Crystal & Symmetry & Case & Functional & Remark & Substitution energy [eV] \\
\hline
tetragonal ScGaInSb$_3$ & I4mm & zirconium substituting for indium, site fraction 1/5 & r2SCAN & - & -0.74 \\
cubic Si$_4$Ge$_3$C & P$\bar{4}$3m & gallium substituting for silicon, site fraction 1/16 & PET-OMAD-S (machine-learned potential) & - & 0.10 \\
gamma-Si$_3$N$_4$ & - & indium substituting for silicon (6-fold site), site fraction 1/12 & PBE+D3 & doubtful: it includes the strain energy of another functional's geometry & 6.81 \\
HgSO$_4$ & - & gallium substituting for mercury in a sheet, site fraction 1/4 & PBE & - & -2.49 \\
trigonal AgScGe & P31m & aluminum substituting for germanium (next to 6 Ag and 3 Sc), site fraction 1/18 & r2SCAN & - & 0.27 \\
trigonal ScAlSe3 & No. 156 & Pb at the Al position, site fraction 1/7 & PET-OMat-S+D3(BJ) (machine-learned potential) & - & 1.75 \\
rhombohedral Al$_7$Au$_3$Lu & R$\bar{3}$c & lithium substituting for gold, site fraction 1/12 & PET-OMat-S (machine-learned potential) & - & 1.86 \\
monoclinic GeSi$_5$ & C2/m & arsenic substituting for germanium, site fraction 1/6 & PET-MAD-S 1.6 (machine-learned potential) & - & 0.07 \\
YSc2AlN4 & Cm & O substituting for N (next to 1 Al, 4 Sc and 1 Y), 1 in 16 & PBEsol & - & -2.95 \\
Pt3TeSe5 & P31m & Ga substituting for Pt, 1 in 9 & PBE & doubtful: it includes the strain energy of another functional's geometry & 0.07 \\
monoclinic GeSi$_7$ & P2$_1$/m & antimony substituting for silicon (site 4 of 7), site fraction 1/28 & r2SCAN & - & 1.10 \\
InGa2N3 & P3m1 & Ge substituting for Ga (site 2 of 4), 1 in 12 & r2SCAN & doubtful: it includes the strain energy of another functional's geometry & 1.75 \\
rhombohedral ZrHfCN & R3m & titanium substituting for zirconium, site fraction 1/7 & vdW-DF-cx & doubtful: it includes the strain energy of another functional's geometry & 0.40 \\
cubic ZrBaO$_3$ & Pm$\bar{3}$m & hafnium substituting for zirconium, site fraction 1/8 & PET-OMAD-S (machine-learned potential) & - & -0.37 \\
trigonal In$_4$Li$_5$ & P$\bar{3}$m1 & lead substituting for indium (next to 3 In and 11 Li), site fraction 1/16 & PBEsol & - & 0.31 \\
tetragonal AlInP$_2$ & P$\bar{4}$m2 & silicon substituting for aluminum, site fraction 1/8 & PBE+D3(BJ) & doubtful: it includes the strain energy of another functional's geometry & 2.02 \\